Computed values

Within PBE0-D3(BJ)/SMD//B3LYP-D4, the aqueous cleavage of the Hf-O bond of Hf(OH)3-OZr(OH)3 (a cluster model of doped or mixed HfO2) by H3PO4 (3 further explicit waters, etchant at 1 mol/L, a path on which the metal first binds the new group) (remark: this method missed its lab check; rough, as its top isn't a saddle; B3LYP-D4 and ωB97M-V disagree, so the saddle may be misplaced; the metal has fewer neighbors than in many solids, so may react far more easily than its film; the metal may hold too few waters; ωB97M-V's barriers on metals are below measured ones; forms with a further bridge, which can be much lower, were left out) is found to have a Gibbs energy of activation at 25 °C taken as the largest increase from the reactants or any preceding minimum on or off the reaction path of 71.5 kJ/mol and a log₁₀(k_TST/s⁻¹) per bond (25 °C, [etchant] = 1 M) of 0.3.

The reaction N-H* + SiH(NMe2)3 → N-SiH(NMe2)2* + HNMe2 (SiH(NMe2)3 = tris(dimethylamino)silane) on amorphous Si3N4 with 4.3 NH2 and 4.3 NH per 100 Å² of surface (lateral cell area: 1.16 nm²) was studied in optB88-vdW//r2SCAN+rVV10 (remark: not checked against measurements; its edge-sharing tetrahedra may be unusually reactive; one patch of a glass that a learned potential made; the slab has a lower form), where its reaction energy from the separated reactants to the adsorbed products equals -1.04 eV, its reaction energy between isolated reactants and isolated products equals -0.80 eV and its E_des of the gaseous product equals 0.23 eV.

Within r2SCAN+rVV10, wurtzite ZnO with Mg on 25% of the cation sites (stress-free, one quasi-random Zn36Mg12O48 cell) (remark: not checked against measurements) is found to have a clamped static relative permittivity perpendicular to the c axis of 7.57 and a static dielectric tensor component ε33 at fixed strain of 8.50.

Within r2SCAN+rVV10 on r2SCAN geometries, an extra Bi atom in amorphous SiO2 (charge +3, Fermi level at mid-gap, mean over cells' lowest sites) (remark: not checked against measurements; a learned potential made the glass) is found to have a formation energy with μ_Bi = E(bulk Bi) of 6.52 eV and an incorporation energy relative to an isolated Bi atom of 3.97 eV.

Within transition-state theory on r2SCAN+rVV10, the reaction MoF6 → MoF5* + F* at a full inhibitor layer of ethanol (bound by EtOH + OH* → C2H5O* + H2O; 3.4 per nm²) on amorphous SiO2 with 4.1×10¹⁴ OH/cm² (surface cell area 1.45 nm², p = 10 Pa) (remark: not checked against measurements; one patch of a glass that a learned potential made; the slab has a lower form; with estimated vibrations) is found to have a log10(A / s⁻¹) for the reaction from the adsorbed state at 400 °C of 11.3 and a decadic logarithm of the rate coefficient in s⁻¹ for reaction out of the adsorbed state at 400 °C of 6.1.

Within PBEsol ΔSCF on r2SCAN+rVV10 geometries, a C atom (bonded to 3 F and C; one of 2 alike) of gaseous hexafluoroethane (C2F6) (single molecule in vacuum) is found to have an EB(C 1s) (E_vac = 0, calibrated to one experimental line) of 299.43 eV and a carbon 1s core-electron binding energy shift (ΔCEBE) from C bonded to 4 H in gaseous CH4 of 8.59 eV.

SiHBr(a) → SiH(a) + Br(a) on the Si-terminated (10-12) face of TaSi2 was studied in RPBE//rev-vdW-DF2 (remark: the surface itself rearranges), where its ETS − EIS, with the adsorbed reactant as initial state equals 0.65 eV.

One impact of a neutral 14 eV Ar atom on graphite(0001) (incident at 45° from the normal, on a line that passes 1.26 Å from C at the top and 0.43 Å from C at the top, slab at 0 K) was studied in r2SCAN molecular dynamics (remark: not checked against measurements; one trajectory, not a mean), where its final count N_broken of broken slab bonds equals 0.00.

Within DFT-r2SCAN, an O atom (neighbours Ga at 1.90 Å (which has 3 O), Ga at 2.14 Å (4 O), In at 2.19 Å (6 O), In at 2.37 Å (6 O); 2.61 Å from the defect) at an O vacancy (charge 0; the missing O was bonded to 1 In and 2 Ga; nearest metals Ga at 1.6 Å, Ga at 1.9 Å, In at 2.0 Å, Ga at 3.2 Å and In at 3.2 Å) in amorphous In-Ga mixed oxide with a molar In-to-Ga ratio of 3:1 (remark: such values missed their lab check; a learned potential made the glass) is found to have a C_Q (e²qQ/h) of ¹⁷O of -2.56 MHz and a quadrupolar asymmetry parameter ηQ of 0.22.

An O atom (bonded to 2 Ga and 2 Zn; 3.25 Å from the defect) at interstitial H (charge -1; as a hydroxyl; nearest metals Ga at 2.3 Å, Ga at 2.4 Å, Ga at 2.7 Å, Zn at 2.7 Å and Zn at 2.7 Å) in InGaZnO4 with an amorphous structure was studied in DFT-r2SCAN (remark: such values missed their lab check; a learned potential made the glass; the structure isn't a minimum in HSE06; it may ionize in a larger cell; metals trap two of the electrons, and in HSE06 such forms are almost never as stable as charge +1; includes a lasting rearrangement of the glass), where its C_Q (e²qQ/h) of ¹⁷O equals -3.22 MHz and its quadrupolar asymmetry parameter ηQ equals 0.71.

Within DFT-PBEsol, wurtzite GaN with Sc on 25% of the cation sites, with the dopants confined to every second basal plane (stress-free, Ga36Sc12N48 cell) (remark: not checked against measurements) is found to have a clamped static relative permittivity perpendicular to the c axis of 11.19 and a static dielectric tensor component ε33 at fixed strain of 12.59.

A Ga atom (bonded to 4 O and 1 H; to 4 O without the defect; 1.98 Å from the defect) at an O vacancy holding one H (charge +1; as H on metal; the missing O was bonded to 3 Ga; nearest metals Ga at 1.8 Å, Ga at 2.2 Å, Ga at 2.4 Å, Ga at 3.3 Å and Ga at 3.5 Å) in amorphous Ga-Zn mixed oxide with a molar Ga-to-Zn ratio of 5:1 was studied in DFT-r2SCAN (remark: such values missed their lab check; a learned potential made the glass), where its C_Q (e²qQ/h) of ⁷¹Ga equals -25.4 MHz and its quadrupolar asymmetry parameter ηQ equals 0.79.

Within TASK on r2SCAN geometries, SiGe (F-43m) with In on 0.926% of the Si sites (2.2×10²⁰ cm⁻³) (ordered alloy, periodic array of neutral dopants, at the undoped r2SCAN lattice, no spin-orbit coupling) (remark: the same calculation in HSE06 missed its lab check) is found to have a calculated band gap change of the undoped host at the same hole concentration in a jellium background of 0.005 eV, an optical mass of the pristine host at the same hole density with compensating jellium of 0.264 m0 and an unscreened intraband plasma energy ħω_p of the undoped host cell charged with an equal number of holes in jellium of 1.06 eV.

Within DFT-r2SCAN, interstitial Mn in diamond cubic Si (Fd-3m) (net spin 5 μB at charge +2 and 4 μB at charge +1) (remark: such energies were too low in their lab check) is found to have a vertical luminescence energy for conduction-band electron capture, initial defect charge +2 of 0.68 eV and an E_opt (vertical), hole photoionization to the valence band from charge +2 of 0.09 eV.

Within ωB97M-V/SMD//B3LYP-D4, the first transition state in the aqueous cleavage of the Si-O bond of Si(OH)3-OSiH3 (a cluster model of SiO2) by HF with H3PO4 (3 further explicit waters, etchant at 1 mol/L, its parts already together, associative path; at this point: Si-F forms) is found to have a Wiberg bond order (WBO) of the silicon–oxygen bond to the leaving group of 0.66, a partial charge on the central Si from IAO population analysis of 1.92 e, an IAO atomic charge on the departing O atom of -1.03 e and a Si-F Wiberg bond order (forming bond) of 0.23.

Within r2SCAN+rVV10, HfO2 (amorphous, initially bare) after HF adsorption to a surface coverage of 10.0 per square nanometer (lateral cell area of 1.20 nm²) (remark: a rebuilt layer, which a real surface needn't reach; one patch of a glass that a learned potential made) is found to have a number of broken back bonds per cell of 7.

Within ωB97M-V//ωB97X-D3(BJ), the gas-phase dissociation Hf(MeCp)(NMe2)2⁻ → Hf(MeCp)(NMe2) + NMe2⁻ (remark: not checked against measurements; a ground state's spin is unsure; spin-contaminated; more diffuse functions might bind the anion more) is found to have a dissociation energy at 0 K of 3.42 eV.

the reaction W(CH3NCH2)(N(CH3)2)* → W(N(CH3)2)* + CH3NCH2* on Si-terminated tetragonal WSi2(112) was studied in rev-vdW-DF2 (remark: this method puts whole depositions too far uphill; the surface itself rearranges), where its ΔEr (each adsorbed species calculated separately) equals 0.52 eV.

the reaction 1/2 [RhCl(PF3)2]2(g) + 4/3 Al(CH3)3(g) → RhAl(s) + 1/3 AlCl3(g) + 2 PF3(g) + 4 CH3(g) was studied in optB88-vdW//rev-vdW-DF2 (remark: this method missed its lab check, putting depositions too far uphill), where its electronic contribution to the reaction energy equals 5.10 eV, its ΔG_rxn (200 °C, each gas at 1 bar) equals 1.58 eV, its ΔG_rxn (300 °C, each gas at 1 bar) equals 0.95 eV and its ΔG_rxn (400 °C, each gas at 1 bar) equals 0.33 eV.

Within rev-vdW-DF2, an ordered monolayer of the phosphonic acid C18H39O3P (R-PO(OH)2 → RPO3H* + H*, R = octadecyl, H* on a surface anion) on bare (001) surface of the monoclinic polymorph of WO3 (1.84 molecules per square nanometre, with 1 in the computational cell) (remark: protons moved, so the layer isn't quite the equation's product) is found to have a no. of gauche bonds in tails of 0 per cell, an average number of bonds to the surface of 1 per molecule and an O–W adsorption bond length (O of the molecule, W of the surface) of 2.12 angstrom.

a Ga vacancy with added 3 H near the interface of amorphous HfO2 on amorphous InGa3Zn2O8 (3.0 Å into the amorphous InGa3Zn2O8 from interface 1) was studied in TASK (remark: one site in one model; shallow levels aren't counted; includes a wider rearrangement of the stack), where its stable defect charge at EF − EV = 0, with EV that of a-InGa3Zn2O8 equals 3 e and its stable charge state with the Fermi level at the conduction band minimum of a-InGa3Zn2O8 equals 0.00 e.

Within rev-vdW-DF2, an adlayer of NH on Cu(111) (0.9 nm² cell) (remark: at best metastable in rev-vdW-DF2; lies above a mixture of thinner and denser layers in rev-vdW-DF2; may be far too high, as forms that rebuild the surface were set aside) is found to have an average formation energy per adsorbate at a coverage of 12.2 nm⁻², relative to gas-phase NH3 and H2 of 1.70 eV.

a free-standing Hf0.5Zr0.5O2 slab (parent phase: monoclinic P21/c, orientation: (010), cation layers: 6) (alternating Hf/Zr layers, coverage of 2 HF per 27 Å² surface cell on each side) was studied in r2SCAN+rVV10 (remark: the same calculation in HSE06 missed its lab check; sensitive to the arrangement of H; the k-mesh can miss a band edge), where its ionisation energy I from bulk Ev (mean of top and bottom faces) equals 7.58 eV.

metal–ligand bond scission on Ir(111) (Ir(cyclo[CCHCHCHCH])(cod)* → Ir(cod)* + cyclo[CCHCHCHCH]*) (cod: 1,5-cyclooctadiene) was studied in optB88-vdW//rev-vdW-DF2 (remark: this method puts whole depositions too far uphill), where its ΔEr (each adsorbed species calculated separately) equals 0.52 eV.